Computed values

ωB97M-V/SMD//B3LYP-D4 gives aqueous Ga-As scission with HBr as the etching species (Ga(OH)2(H2O)-AsH2 cluster for GaAs) (3 extra explicit H2O, [preassociated etchant] = 1 M, via initial coordination of the entering group to the metal) (remark: this method missed its lab check; the metal has fewer neighbors than in many solids, so may react far more easily than its film; the metal may hold too few waters; ωB97M-V's barriers on metals are below measured ones) an electronic part (gas phase) of the Gibbs activation barrier at 25 °C of 114.1 kJ/mol, a ΔΔG‡_solv (continuum model, 25 °C) of -29.4 kJ/mol, a vibrational zero-point term in the activation Gibbs energy at T = 25 °C of -11.3 kJ/mol, a thermal correction to ΔH‡ at 25 °C (ZPE not included) of -3.4 kJ/mol and an entropic barrier −TΔS‡ at 25 °C of 8.7 kJ/mol.

PBE0-D3(BJ)//ωB97X-D3(BJ) gives gas-phase formation of the bare Mn⁺ ion via e⁻ + Mn(OH) → Mn⁺ + OH + 2e⁻ (remark: not checked against measurements) a thermochemical onset at 0 K of 10.56 eV.